DFT results

crystal; system; theory; remark; result
Sn substituting for Ni at the Σ3 (112)[1-10] symmetric tilt grain boundary in CsCl-type NiAl; 1.24 solute atoms per nm²; r2SCAN + Landauer transport; "this method missed its lab check on pure metals' clean boundaries; may not be converged"; "specific resistance added to the clean boundary's 0.061 fΩ m²; specific resistance 0.351 fΩ m²; mean electron reflection probability 26.9 %; Landauer conductance per area 0.7653 ×10¹⁵ S/m²"
interstitial S at the asymmetric 52.2° grain boundary (3 -4 0)/(2 -11 10) (Σ75) in fcc Cu; site ranked 57 of 62 from the most stable by a learned potential, 1.04 solute atoms per nm²; PBEsol + Landauer transport; "the same calculation in r2SCAN missed its lab check on pure metals' clean boundaries; it moved off that site as it relaxed; may depend on the cell's size; may not be converged"; "specific resistance added to the clean boundary's 0.096 fΩ m²; specific resistance 0.291 fΩ m²; mean electron reflection probability 25.4 %; Landauer conductance per area 0.8720 ×10¹⁵ S/m²"
C solute occupying an interstitial site at a Σ75 (3 -4 0)/(2 -11 10) asymmetric boundary in bcc Mo, θ = 52.2°; rank 133 among 140 sites, lowest MLIP energy first, solute density 0.67 nm⁻²; LAK + Landauer transport; the same calculation in r2SCAN missed its lab check on pure metals' clean boundaries; "specific resistance added to the clean boundary's 0.019 fΩ m²; specific resistance 1.02 fΩ m²; mean electron reflection probability (incident from the (3 -4 0) grain) 54.0 %; mean electron reflection probability (incident from the (2 -11 10) grain) 53.3 %; Landauer conductance per area 0.5270 ×10¹⁵ S/m²"
fluorite CoSi2 Σ11 (113)[1-10] STGB containing Ag substituted for Si; boundary loaded with 2.13 solute atoms per nm²; r2SCAN + Landauer transport; "this method missed its lab check on pure metals' clean boundaries; may not be converged"; "specific resistance added to the clean boundary's -0.15 fΩ m²; specific resistance 1.84 fΩ m²; mean electron reflection probability 59.6 %; Landauer conductance per area 0.3239 ×10¹⁵ S/m²"
H at the Σ7 (321)[-111] symmetric tilt grain boundary in fcc Rh; interstitial, 1.23 solute atoms per nm²; PBEsol + Landauer transport; "the same calculation in r2SCAN missed its lab check on pure metals' clean boundaries; may not be converged"; "specific resistance added to the clean boundary's -0.003 fΩ m²; specific resistance 0.504 fΩ m²; mean electron reflection probability 53.6 %; Landauer conductance per area 1.064 ×10¹⁵ S/m²"
N at the Σ11 (113)[1-10] symmetric tilt grain boundary in fcc Ir; interstitial, 8.16 solute atoms per nm²; r2SCAN + Landauer transport; "this method missed its lab check on pure metals' clean boundaries; may not be converged"; "specific resistance added to the clean boundary's 0.243 fΩ m²; specific resistance 0.527 fΩ m²; mean electron reflection probability 51.8 %; Landauer conductance per area 0.9819 ×10¹⁵ S/m²"
Co at the hcp Ru Σ7(0001) twist boundary; substitutional at Ru site, 2.26 solute atoms/nm²; PBEsol + Landauer transport; "the same calculation in r2SCAN missed its lab check on pure metals' clean boundaries; what a magnetic solute adds depends strongly on the functional; the functionals differ on the solute's moment; may not be converged"; "specific resistance added to the clean boundary's -0.010 fΩ m²; specific resistance 0.615 fΩ m²; mean electron reflection probability 50.8 %; Landauer conductance per area 0.8255 ×10¹⁵ S/m²"
Σ3 (111) symmetric tilt grain boundary about the [1-10] axis in CsCl-type RuAl, with Al substituting for Ru; boundary loaded with 1.62 solute atoms per nm²; r2SCAN + Landauer transport; "this method missed its lab check on pure metals' clean boundaries; may not be converged"; "specific resistance added to the clean boundary's 0.46 fΩ m²; specific resistance 1.97 fΩ m²; mean electron reflection probability 73.2 %; Landauer conductance per area 0.3721 ×10¹⁵ S/m²"
S substituting for Ni at the (011) twin boundary in MnP-type NiSi; 1.51 solute atoms per nm²; r2SCAN + Landauer transport; "this method missed its lab check on pure metals' clean boundaries; may not be converged"; "specific resistance added to the clean boundary's 0.35 fΩ m²; specific resistance 2.18 fΩ m²; mean electron reflection probability 55.1 %; Landauer conductance per area 0.2526 ×10¹⁵ S/m²"
Si substituting for Cu at the (101)[010] symmetric tilt grain boundary in θ-CuAl2; 4.34 solute atoms per nm²; LAK + Landauer transport; "the same calculation in r2SCAN missed its lab check on pure metals' clean boundaries; a lower structure of the clean boundary exists; the solute hardly binds there; the solute's site lies off the boundary plane; may not be converged"; "specific resistance added to the clean boundary's 0.232 fΩ m²; specific resistance 0.909 fΩ m²; mean electron reflection probability 46.5 %; Landauer conductance per area 0.5116 ×10¹⁵ S/m²"